According to rVV10, SbAsSe3 (space group C2/m, #12) has an energy of formation of -0.2 eV/atom.

At the MACE-MPA-0+D3(BJ) (machine-learned potential) level, Ga2Al2TeSe5 (space group Cm) shows an energy of formation of -0.7 eV/atom.

According to rev-vdW-DF2, Ba2CrNbS6 (space group Fm-3m) (remark: not the ground state; doubtful: it includes the strain energy of another functional's geometry) has an energy of formation of -1.5 eV/atom.

At the r²SCAN level, Sr2LaSbO6 (space group C2/m) shows an energy of formation of -2.8 eV/atom.

At the PBEsol level, Y2Tl2Te3S (space group Cm, #8) shows an energy of formation of -1.1 eV/atom.

At the RPA@r²SCAN level, MoSi2-type Ti2Zn (space group I4/mmm) shows an energy of formation of -0.2 eV/atom.

At the r²SCAN level, Ta2Co3Al (space group Cmmm, #65) shows an energy of formation of -0.2 eV/atom.

According to HSE06, Sr2GaSn (space group Amm2) (remark: doubtful: it includes the strain energy of another functional's geometry) has an energy of formation of -0.6 eV/atom.

According to vdW-DF3-opt1, Na2Zn2PAs (space group P-6m2, #187) has an energy of formation of -0.4 eV/atom.

At the LDA level, Cs2O8IBr (space group I-4m2, #119) shows an energy of formation of -0.9 eV/atom.

According to r²SCAN, Be3Zn5S7Se (space group P3m1) has an energy of formation of -1.0 eV/atom.

At the PET-MAD-S 1.6 (machine-learned potential) level, SrAu (space group R-3m, #166) shows an energy of formation of -0.6 eV/atom.

According to MS0, TaNi2Ga (space group P4/mmm, #123) (remark: doubtful: it includes the strain energy of another functional's geometry) has an energy of formation of -0.3 eV/atom.

According to r²SCAN, YAg4Ga (space group F-43m, #216) has an energy of formation of -0.2 eV/atom.

According to PBEsol, Fr2Li2Hg2Te3Se (space group C2, #5) has an energy of formation of -0.8 eV/atom.

According to PET-MAD-S 1.6 (machine-learned potential), In2Ga3N5 (space group Imm2, #44) has an energy of formation of -0.4 eV/atom.